Calculated properties

crystal, space group, case, method, remark, result
amorphous indium-zinc oxide (1:5 In:Zn), -, "interstitial H (charge 0; as H on metal; nearest metals Zn at 1.7 Å, Zn at 1.7 Å, Zn at 2.4 Å, Zn at 2.5 Å and Zn at 2.9 Å)", DFT-r2SCAN, not checked against measurements; a learned potential made the glass; the structure isn't a minimum in HSE06; this form is never the stable one in HSE06, "In, Ga and H hyperfine-induced ESR width (SD of the full spectrum about its centre) 12.5 mT; RMS field spread σB of the whole In, Ga and H EPR hyperfine pattern about its center of gravity (largest single-nucleus contribution excluded) 5.3 mT; normalized participation ratio of the spin density (~150-atom cell) 0.067"
a-SiO2 with a surface OH coverage of 4.1 per nm², -, "reaction O-H* + Hf(MeCp)2Me2 → O-Hf(MeCp)2Me* + CH4 (Hf(MeCp)2Me2 = dimethylbis(methylcyclopentadienyl)hafnium) at a full inhibitor layer of acetic acid (bound by AcOH + OH* → C2H3O2* + H2O; 3.4 per nm²), less one molecule per cell,, lateral cell area 1.45 nm², under 10 Pa of gas", transition-state theory on optB88-vdW//r²SCAN+rVV10, not checked against measurements; an unconfirmed saddle; one patch of a glass that a learned potential made; the separated products may be too high; the slab has a lower form; with estimated vibrations, "log₁₀ of the net reaction rate per surface site (s⁻¹) at 150 °C, side reactions ignored 0.8; log₁₀ of the net reaction rate per surface site (s⁻¹) at 250 °C, side reactions ignored 0.0; log₁₀ of the net reaction rate per surface site (s⁻¹) at 350 °C, side reactions ignored -0.5"
gas-phase dissociative ionization e⁻ + Si(vinyl)Cl2 → Si(vinyl)Cl⁺ + Cl + 2 e⁻, -, -, B2GP-PLYP-D3(BJ)//ωB97X-D3(BJ), not checked against measurements, thermochemical reaction threshold ΔE(0 K) 11.65 eV
bare ruthenium (0001) facet, -, "etch step CCl4(g) → CCl3 (on 2 Ru) + Cl (on 3 Ru), where the CCl3 is held only through its Cl, with no bond from its C to the surface (CCl4 breaking its C-Cl bond), periodic surface cell, 1.01 nm² in area", RPBE//r²SCAN+rVV10, not checked against measurements; a far lower form of the product probably exists, ΔE from the separated reactants to the product -0.83 eV
nitrogen substituting for oxygen together with added hydrogen near the amorphous HfO2/amorphous InGa3Zn2O8 interface, -, 6.4 Å from interface 1 on the amorphous InGa3Zn2O8 side, DFT-r2SCAN, one site in one model; the passivant doesn't stay bonded at the defect; this method missed its lab check, "O–H bond length in charge state 0 1.010 Å; ωe of the O-H stretch, charge state 0 2776 cm⁻¹; anharmonic O–H stretching frequency, charge state 0 2221 cm⁻¹; harmonic vibrational frequency of the O-D stretch, charge 0 2021 cm⁻¹; anharmonic O-D stretching frequency, charge state 0 1736 cm⁻¹"
Ti(OtBu)4 adsorbed on bare Cu(111), -, "intact molecule, surface coverage 0.67 nm^-2", r²SCAN+rVV10, -, shortest non-bonded adsorbate H to surface Cu distance 2.38 Å; largest change in titanium-oxygen bond length on adsorption -0.014 Å
polar orthorhombic (Pca21) Hf0.5Zr0.5O2 with La on 3.12% of the cation sites and Ta on 3.12% of the cation sites, -, "stress-free, one quasi-random Hf15Zr15LaTaO64 cell, uniform polarization reversal with the polar and spacer layers swapping roles", r²SCAN+rVV10, not checked against measurements, "energy of the switched state relative to the initial state, with the dopant sites unchanged -0.4 meV per formula unit; spontaneous polarisation along c, taken as half the switched charge 52.7 μC/cm2"
clean C54-TiSi2(001) surface, -, "reaction [C4H9S]* + Ru(tmm)(CO)3 → [C4H9S]Ru(tmm)(CO)2* + CO (Ru(tmm)(CO)3 = tricarbonyl(trimethylenemethane)ruthenium) at a full inhibitor layer of butanethiol (bound by BuSH → C4H9S* + H*; 5.1 per nm²), less one molecule per cell,, lateral cell area 1.57 nm², under 10 Pa of gas", transition-state theory on rev-vdW-DF2//r²SCAN+rVV10, not checked against measurements; a higher saddle may lie on the way; an unconfirmed saddle; other bonds change too; the slab has a lower form; with estimated vibrations, "log₁₀ of the net reaction rate per surface site (s⁻¹) at 150 °C, side reactions ignored -20.6; log₁₀ of the net reaction rate per surface site (s⁻¹) at 250 °C, side reactions ignored -17.1; log₁₀ of the net reaction rate per surface site (s⁻¹) at 350 °C, side reactions ignored -14.7"
the gas-phase ion-pair formation e⁻ + Cr(PF3)2 → Cr(PF3)⁺ + PF3⁻ + e⁻, -, -, ωB97M-V//ωB97X-D3(BJ), not checked against measurements, thermochemical reaction threshold ΔE(0 K) 6.61 eV
amorphous-phase Zr2Al2O7, -, "reaction Zr-O + H2O → Zr-OH + H-O of one molecule with one Zr-O bond, attack at the Zr of one ZrO8 unit, 2.06 Å bond taken as typical, leaving O shared by 3 Zr at 111° and 121° to this bond", r²SCAN on r²SCAN+rVV10 geometries, "barely checked against measurements; a learned potential made the glass; other bonds change too; probably about 0.2 eV too low, to judge by coupled cluster on molecules; the search is unsure in glasses with a metal; the highest of 2 saddles; the attacked bond doesn't fully break; a higher saddle may lie on the way", saddle-point energy (isolated molecule + pristine glass taken as zero) 2.19 eV
gas-phase EI fragmentation CF3CH2CHF2 + e⁻ → [CF3CH2]⁺ (rearrangement ion) + CHF2 + 2e⁻, -, "parent molecule: 1,1,1,3,3-pentafluoropropane", PBE0-D3(BJ)//ωB97X-D3(BJ), -, thermochemical reaction threshold ΔE(0 K) 12.82 eV
the gas-phase dissociation B(OEt) → B + OEt, -, -, PBE0-D3(BJ)//ωB97X-D3(BJ), not checked against measurements; a structure keeps a stray imaginary mode, energy required to break the bond at T = 0 K 6.09 eV
clean GaN(10-10) with one Sc atom substituted at the nearest same-type surface site not bonded to the reaction site, -, "reaction NH3(g) → NH2* + H* (dissociative adsorption; NH2 goes to the Ga atom and H to the N atom) at two bonded surface atoms (bare Ga and bare N), slab model with a 1.32 nm² lateral cell", r²SCAN+rVV10, -, bond distance of the new N-Ga bond in the product state 1.95 Å; bond distance of the new H-N bond in the product state 1.02 Å
atomic H adlayer on Si-terminated TiSi(210) (b < c < a), -, slab area 0.97 × 10⁻¹⁴ cm² per cell, rev-vdW-DF2, -, surface work function at 8.2 adsorbates/nm² 4.56 eV; average net Bader charge on each adsorbate at 8.2 nm^-2 -0.57 e; surface work function at 10.3 adsorbates/nm² 4.52 eV; average net Bader charge on each adsorbate at 10.3 nm^-2 -0.58 e; surface work function at 12.3 adsorbates/nm² 4.39 eV; average net Bader charge on each adsorbate at 12.3 nm^-2 -0.59 e
a-Si3N4 with an areal density of 4.3 per nm² for NH2 and 4.3 per nm² for NH, -, "reaction Si(nBu)(OH)3 → C4H11O3Si* + H* (by O-H scission, opening one of the surface's Si-N bonds; Si(nBu)(OH)3 = butyltrihydroxysilane), 1.16 nm² of surface per supercell", r²SCAN+rVV10, this method missed its lab check on barriers; crowded by its periodic images; its edge-sharing tetrahedra may be unusually reactive; one patch of a glass that a learned potential made; the slab has a lower form, Ea from the adsorbed state 1.04 eV; ETS − E(separated reactants) -0.41 eV
"CF2 adsorption on fluorinated monoclinic HfO2(001), bridging F coverage 7.6 nm⁻²", -, "intact molecule, surface coverage 0.95 nm^-2", RPBE-D3//r²SCAN+rVV10, "not checked against measurements; one of several forms of this termination; the surface is metastable, as it has a lower form; at best metastable, as a reacted form is lower in r2SCAN+rVV10", adsorption energy (negative if bound) -0.74 eV
"substitutional Sb on Si sites at the WSi2(110)/TiN(111) interface (tetragonal WSi2, Ti-terminated TiN)", -, "solute at the most open of the Si sites, 0.71 nm² of interface per solute, matching 4:9 surface unit cells, rotated 0.2°, TiN at 1.2% and 0.4% strain", DFT-r2SCAN, "not checked against measurements; an idealized interface, with no sites tried inside the TiN", energy of the segregated solute minus that of the solute on a substitutional site in bulk WSi2 -0.78 eV
GaAs, F-43m, "Sn on Ga's site at the intrinsic stacking fault on (111), charge +1", HSE06 on r²SCAN geometries (VASP), not checked against measurements; uncertain by about 0.005 eV from the potential step across the fault, "dopant segregation energy at the site closest to the fault plane, taken from the side of the polar fault with the lower dopant energy, negative values meaning segregation is favored -0.032 eV"
GaN, -, "F-on-N substitution adjacent to an interstitial H atom, ground-state configuration in each charge state", DFT-r2SCAN, not checked against measurements, "min eig(Pij), elastic dipole tensor, q = +1, EF − E_VBM = 0 (positive for expansion) 7.3 eV; elastic dipole P_mid (intermediate eigenvalue, positive for outward expansion of the crystal), charge +1, EF = VBM 9.6 eV; largest principal value of the elastic dipole tensor in charge state +1 with the Fermi level at the VBM (positive for lattice expansion) 16.9 eV"
gas-phase reaction MgCl(OH) → MgCl + OH, -, -, a collision-limit estimate on ωB97M(2)//PBE0-D3(BJ), not checked against measurements, upper bound on log10(k∞/s⁻¹) at 200 °C -31.6; upper bound on log10(k∞/s⁻¹) at 300 °C -23.1; upper bound on log10(k∞/s⁻¹) at 400 °C -17.2
isolated neutral H–V diatomic system, -, "most stable electronic state found, E = 0 for the dissociated atoms", scalar-relativistic CCSD(T), not checked against measurements, interaction energy at a separation of 0.25 Å 380.6 eV; interaction energy at a separation of 0.3 Å 258.8 eV; interaction energy at a separation of 0.35 Å 179.6 eV; interaction energy at a separation of 0.4 Å 126.9 eV; interaction energy at a separation of 0.45 Å 91.02 eV; interaction energy at a separation of 0.5 Å 66.48 eV
an adlayer of atomic C on Si/Ti-terminated Ti5Si3(0001), -, 1.44 nm² cell, r²SCAN+rVV10//rev-vdW-DF2, "not checked against measurements; run without spin, with rev-vdW-DF2's change with spin added; the program warned about an electronic state", "E_f per adsorbate at 0.7 nm⁻² (average, referenced to CH4(g) and H2(g)) -1.35 eV"
LaPdIn2, Cmcm, "r2SCAN structure, axes a < c < b", LAK, -, "ρλ along the a axis at constant λ 18.6 ×10⁻¹⁶ Ω m²; resistivity–mean free path product for transport along b, constant-λ approximation 17.1 ×10⁻¹⁶ Ω m²; (ρ₀λ)_c, constant mean free path 17.7 ×10⁻¹⁶ Ω m²; resistivity-mean free path product ρλ in the constant-λ approximation (from the orientationally averaged conductivity) 17.8 ×10⁻¹⁶ Ω m²"
As substituting for one Si atom at a depth of 4.1 Å in Si-terminated NbSi2(10-12), -, -, rev-vdW-DF2, this method missed its lab check on pure metals, formation energy of substitutional As at the Si site relative to AsH3(g) − 3/2 H2(g) and Si(s) -0.57 eV
amorphous gallium-zinc oxide (2:1 Ga:Zn), -, "Ga atom (bonded to 5 O; to 4 O without the defect; 3.88 Å from the defect) at an O vacancy holding two H (charge 0; as two H on metals; the missing O was bonded to 3 Ga; nearest metals Ga at 1.6 Å, Ga at 2.2 Å, Ga at 3.1 Å, Zn at 3.2 Å and Ga at 3.3 Å)", DFT-r2SCAN, such values missed their lab check; a learned potential made the glass, ⁷¹Ga quadrupolar coupling constant C_Q -10.7 MHz; EFG tensor asymmetry 0.68
F-covered bixbyite In2O3(111) with 3.4 F atoms per nm², -, "reaction In* + 3 F* + CH4(g) → In vacancy + InF2(CH3)(g) + HF(g) at a top In atom (originally bonded to 3 O and 3 F), periodic surface cell, 1.78 nm² in area", rev-vdW-DF2//r²SCAN+rVV10, r2SCAN+rVV10 missed its lab check on which materials etch, overall ΔE per removed atom 5.87 eV
interstitial C at the Σ11 (113)[1-10] symmetric tilt grain boundary in fluorite CoSi2, -, with 2.13 solute atoms per square nanometre, r²SCAN + Landauer transport, this method missed its lab check on pure metals' clean boundaries; may not be converged, added area-specific resistance vs. the undoped boundary 0.37 fΩ m²; ASR (area-specific resistance) 2.35 fΩ m²; mean electron reflectance 65.4 %; specific Landauer conductance (per unit area) 0.2779 ×10¹⁵ S/m²
reaction Co(Me-amd)* → Co(CH3NC(CH3)NCH2)* + H* on Co(0001), -, "Me-amd: N,N'-dimethylacetamidinate", harmonic transition-state theory on optB88-vdW//rev-vdW-DF2, the same calculation in rev-vdW-DF2 missed its lab check on barriers, "log10(kf/s⁻¹) at 200 °C 7.6; log10(kf/s⁻¹) at 300 °C 8.6; log10(kf/s⁻¹) at 400 °C 9.3; lg(k_rev/s⁻¹) at 300 °C, site-normalised, unit coverages 4.6"
"fluorinated m-ZrO2(001), with 7.5 bridging F per nm², after adsorbing 5.6 HF per nm²", -, "periodic surface cell, 1.07 nm² in area", r²SCAN+rVV10, "a rebuilt layer, which a real surface needn't reach; from a provisional projection", "mean H-O ICOHP for added H bonded to 1 O -9.22 eV; mean ICOBI per H–O bond, added H with 1 O neighbours 0.74"
"Ir(111), with a quarter layer of O in fcc hollows (2×2)", -, "surface Ir atom (bonded to H and 9 Ir, and to B of the adsorbate; 1.1 Å below the adsorbate-free surface's top heavy atom) beside reacted B2H6 (split into B2H4 (on Ir and O) and 2 × H (on Ir)), coverage 0.98 per nm²", r²SCAN+rVV10, other products may be lower, internuclear distance of the iridium-hydrogen bond 1.74 Å; length of the shortest iridium–iridium bond 2.69 Å; longest Ir-Ir bond distance 2.83 Å; substrate–adsorbate bond distance d(Ir–B) 2.17 Å
Mg/Hf co-substituted wurtzite AlN with cation-site fractions of 16.7% Mg and 16.7% Hf, -, "(0001) film, +3% epitaxial strain, one Al32Mg8Hf8N48 SQS supercell, single-domain state", DFT (LDA), not checked against measurements, elastic tensor component C11 283 GPa; elastic tensor component C12 129 GPa; elastic tensor component C13 130 GPa; elastic tensor component C33 133 GPa; elastic tensor component C44 118 GPa
amorphous indium gallium zinc oxide with an atomic ratio of In:Ga:Zn = 1:1:2, -, "O atom (bonded to 1 In, 1 Ga and 1 Zn; 3.10 Å from the defect) at an O vacancy (charge 0; the missing O was bonded to 1 Ga and 2 Zn; nearest metals Ga at 1.5 Å, Zn at 1.6 Å, Zn at 1.7 Å, Zn at 3.2 Å and Ga at 3.3 Å)", DFT-r2SCAN, not checked against measurements; a learned potential made the glass; with the core hole its sign may differ, "initial-state O 1s binding energy relative to the average for oxygen in the defect-free film -0.39 eV; O 1s binding energy shift in the initial-state approximation, relative to the same atom without the defect 0.09 eV"